First-principles data

r2SCAN+rVV10 run on BiSeI in Pnma finished: band gap pressure coefficient = -29.3 meV/GPa, calculated ∂E_g/∂(ln V) = 0.58 eV, calculated change in the smallest direct energy gap per unit volumetric strain = 0.50 eV, bulk modulus −V(∂P/∂V) = 19.9 GPa
r2SCAN+U run on NiMnTeO6 in P42nm finished: band gap pressure coefficient = 14.6 meV/GPa, calculated ∂E_g/∂(ln V) = -2.99 eV, calculated change in the smallest direct energy gap per unit volumetric strain = -4.35 eV, d(log moment)/d(log volume) = 0.32, bulk modulus −V(∂P/∂V) = 205 GPa
r2SCAN+rVV10 run on C15H19NO in P-1 finished: band gap pressure coefficient = -185 meV/GPa, calculated ∂E_g/∂(ln V) = 2.02 eV, calculated change in the smallest direct energy gap per unit volumetric strain = 1.29 eV, bulk modulus −V(∂P/∂V) = 10.9 GPa
r2SCAN run on BaMg2O3 in Immm finished: band gap pressure coefficient = -0.7 meV/GPa, calculated ∂E_g/∂(ln V) = 0.08 eV, calculated change in the smallest direct energy gap per unit volumetric strain = -3.48 eV, bulk modulus −V(∂P/∂V) = 116 GPa